Simulation summary

Within r2SCAN, the 57Fe Mössbauer effect in Tl2Fe2O7 (R-3m, #166) is found to have an average isomer shift relative to α-Fe of 0.08 mm/s.
The 57Fe Mössbauer effect in Li2Fe2TiO5 (P1, #1) was studied in r2SCAN, where its average isomer shift relative to α-Fe equals 0.95 mm/s.
The 57Fe Mössbauer effect in RbCaFe2I8 (P1, #1) was studied in r²SCAN+rVV10, where its average isomer shift relative to α-Fe equals 0.51 mm/s.
The 57Fe Mössbauer spectrum of C36H36Fe2O2S2Sn (P1) was studied in r²SCAN+rVV10, where its average isomer shift relative to α-Fe equals 0.41 mm/s.
Within r2SCAN, the 57Fe Mössbauer spectrum of Fe11InO16 (Cmcm) is found to have an average isomer shift relative to α-Fe of 0.62 mm/s.
The 57Fe Mössbauer spectrum of CsFe4HC13O13 (Cc) was studied in r²SCAN+rVV10, where its average isomer shift relative to α-Fe equals -0.18 mm/s.
The 57Fe Mössbauer spectrum of C19H16FeOS (P1) was studied in r²SCAN+rVV10, where its average isomer shift relative to α-Fe equals 0.40 mm/s.
Within r2SCAN, the 57Fe Mössbauer effect in TiFe6Si5 (Immm, #71) is found to have an average isomer shift relative to α-Fe of 0.16 mm/s.
Within r²SCAN+rVV10, the 57Fe Mössbauer effect in FeC3O3S (P-1, #2) is found to have an average isomer shift relative to α-Fe of -0.19 mm/s.
Within r2SCAN, the 57Fe Mössbauer spectrum of Fe2Al3Si3 (P21/c) is found to have an average isomer shift relative to α-Fe of 0.07 mm/s.
Within r2SCAN, the 57Fe Mössbauer spectrum of Hf2Fe2CoIrAl2 (P-4m2) is found to have an average isomer shift relative to α-Fe of 0.23 mm/s.
The 57Fe Mössbauer effect in C18H12Fe2O7S (P-1, #2) was studied in r²SCAN+rVV10, where its average isomer shift relative to α-Fe equals -0.10 mm/s.
Within r2SCAN, the 57Fe Mössbauer effect in TbFe4Al9Si6 (P42/nmc, #137) is found to have an average isomer shift relative to α-Fe of 0.13 mm/s.
The 57Fe Mössbauer effect in C36H28Fe3N10S2 (P-1, #2) was studied in r²SCAN+rVV10, where its average isomer shift relative to α-Fe equals 0.38 mm/s.
The 57Fe Mössbauer effect in ordered FeSe0.5S1.5 (Pm, #6) was studied in r2SCAN, where its average isomer shift relative to α-Fe equals 0.29 mm/s.
The 57Fe Mössbauer spectrum of Fe3Al2Si4 (Cmcm) was studied in r2SCAN, where its average isomer shift relative to α-Fe equals 0.09 mm/s.
Within r²SCAN+rVV10, the 57Fe Mössbauer effect in C13H9Fe2NO6S (P-1, #2) is found to have an average isomer shift relative to α-Fe of -0.19 mm/s.
Within r2SCAN, the 57Fe Mössbauer effect in Fe5O3F7 (C2, #5) is found to have an average isomer shift relative to α-Fe of 0.77 mm/s.